GW (G0W0@PBEsol) gives tetragonal PbTiO3 (P4mm) a theoretical minimum vertical band gap of 4.009 eV.
DFT-HSE06 predicts that GeSi₁₁ (P3m1) has a theoretical minimum vertical band gap of 2.105 eV.
HSE06@PBE predicts that O₅SbTa (I4mm) (under an applied pressure of 4 GPa) has a theoretical minimum vertical band gap of 3.983 eV.
PBE+D3 predicts that CdO₂Sn (P4/nmm) (cell parameters taken from SnMgO₂) has a theoretical minimum vertical band gap of 1.032 eV.
DFT (LDA) predicts that BaO₆SrZr₂ (Pmm2) (-2.4% axial strain in the [001] direction) has a theoretical minimum vertical band gap of 3.304 eV.
PBE0@PBE gives CuAu-ordered Ga₀.₅In₀.₅P (P-4m2) (under an applied pressure of 1.5 GPa) a theoretical minimum vertical band gap of 2.401 eV. As measured, Ga0.5In0.5P (alloy, F-43m) at ambient pressure has a band gap of 1.9 eV (298 K, direct, random alloy (disordered Ga/In)).
PBE0@PBE gives MoS₃TeW (P3m1) (+1% (0001) biaxial strain) (remark: doubtful: the step to a band edge, which was taken from another method's bands, may not hold here) a theoretical minimum vertical band gap of 2.301 eV.
r2SCANh gives TiSi4C5 (R3m) a theoretical minimum vertical band gap of 2.377 eV.